Simulation summary

SevenNet-0 (machine-learned potential) gives Sc2GeS4 [Fd-3m, cubic] a lowest optical phonon at the zone centre (negative if imaginary) of 27.39 cm⁻¹.

DFT (PBEsol) gives Nb4Zn3 [P6/mmm, hexagonal] a lowest optical phonon at the zone centre (negative if imaginary) of 132.7 cm⁻¹.

DFT-LDA predicts that a sheet of SnS2 has a lowest optical phonon at the zone centre (negative if imaginary) of 199.9 cm⁻¹.

MACE-MPA-0 (machine-learned potential) gives TaCo2 [Fd-3m, cubic] (same cell size and shape as PuCo2) a lowest optical phonon at the zone centre (negative if imaginary) of 25.10 cm⁻¹.

MACE-MPA-0 (machine-learned potential) predicts that TiTaNb3 [Fmm2] has a lowest optical phonon at the zone centre (negative if imaginary) of 31.75 cm⁻¹.

Stillinger-Weber (force field) gives Zn6S5Te [R3] a lowest optical phonon at the zone centre (negative if imaginary) of 86.35 cm⁻¹.

r2SCAN meta-GGA predicts that TaW2C [Cmmm, orthorhombic] has a lowest optical phonon at the zone centre (negative if imaginary) of 92.13 cm⁻¹.

rVV10 predicts that C22H12N2O2S [P-1] (at 2 GPa) has a lowest optical phonon at the zone centre (negative if imaginary) of 47.63 cm⁻¹.

DFT-LDA gives PdNiCuSn [Pmmm] a lowest optical phonon at the zone centre (negative if imaginary) of 118.2 cm⁻¹.

DFT (PBEsol) predicts that CdSbP [R3m] has a lowest optical phonon at the zone centre (negative if imaginary) of 69.04 cm⁻¹.

HSE06+D3(BJ) gives C2H12F6N6Ti [C2/m] (at 2 GPa) a lowest optical phonon at the zone centre (negative if imaginary) of 58.46 cm⁻¹.

r2SCAN+D3(BJ) gives C28H14Cl2N4 [P-1] (+2.25% biaxial strain in the (001) plane) a lowest optical phonon at the zone centre (negative if imaginary) of 39.15 cm⁻¹.

DFT (PBEsol) predicts that UWN4 [P4/mmm] (+1% biaxial strain in the (001) plane) has a lowest optical phonon at the zone centre (negative if imaginary) of -512.8 cm⁻¹.

PET-OMAD-S (machine-learned potential) gives Sb4SSe5 [C2/m, monoclinic] a lowest optical phonon at the zone centre (negative if imaginary) of -63.78 cm⁻¹.

DFT (PBEsol) predicts that Al2BAs3 [Imm2, orthorhombic] (shear strain of +0.75% between the [001] and [100] directions) has a lowest optical phonon at the zone centre (negative if imaginary) of 88.61 cm⁻¹.

DFT (PBEsol) gives Ba3GeO [Pm-3m, cubic] a lowest optical phonon at the zone centre (negative if imaginary) of 20.73 cm⁻¹.

DFT (PBEsol) predicts that GdFeGe2 [Cmcm] has a lowest optical phonon at the zone centre (negative if imaginary) of -101.8 cm⁻¹.

DFT (PBEsol) gives Li3AcSb2 [P-3m1] a lowest optical phonon at the zone centre (negative if imaginary) of 83.19 cm⁻¹.

HISS gives V3C2 [Cmcm, orthorhombic] a lowest optical phonon at the zone centre (negative if imaginary) of 182.9 cm⁻¹.

DFT (PBEsol) predicts that Ag5In2 [Cccm] has a lowest optical phonon at the zone centre (negative if imaginary) of -29.61 cm⁻¹.

DFT (PBEsol) gives V2RhNi [P4/mmm] a lowest optical phonon at the zone centre (negative if imaginary) of 128.1 cm⁻¹.

MACE-MPA-0 (machine-learned potential) predicts that Cr4FeAl5 [P4/mmm] has a lowest optical phonon at the zone centre (negative if imaginary) of 98.67 cm⁻¹.

PET-OMat-S (machine-learned potential) gives NbMo2SiN2 [P4mm] a lowest optical phonon at the zone centre (negative if imaginary) of 44.96 cm⁻¹.

MACE-MPA-0 (machine-learned potential) predicts that Fe2PtCoNi4 [P4/mmm, tetragonal] has a lowest optical phonon at the zone centre (negative if imaginary) of 118.1 cm⁻¹.